CuTiPS5 [P-1], (010) surface by r2SCAN meta-GGA => ionization potential (IP) 6.0 eV
LaNb2O6 [C2/m] by G0W0@r2SCAN => band narrowing at EF from r2SCAN to G0W0 -8 %, occupied band width W_occ (G0W0 starting from r²SCAN) 0.95 eV, G0W0 quasiparticle weight at the Fermi level (r2SCAN starting point) 0.60
O2PbSr [C2/c] by r2SCAN0 => net spin moment 0.0 μ_B/atom
Zn3Ni4Sb2O12 [C2/c], (100) surface by r2SCAN+U => specific surface energy 1.4 J/m²
Ru2Si2Th [I4/mmm] by r2SCAN meta-GGA => net spin moment 0.0 μ_B/atom
Cu3Au-type Pt3V, (1 1 0) facet by r2SCAN meta-GGA => specific surface energy 2.3 J/m²
AsGaInP [R3m] by HSE06+D3 => ΔEf -0.3 eV/atom
GeInSe [R-3m], scheme: MBD-FI, parts: layers by HSE06+MBD-FI (on r2SCAN+rVV10's structures) => E_exf (HSE06+MBD-FI) 11.8 meV/Å²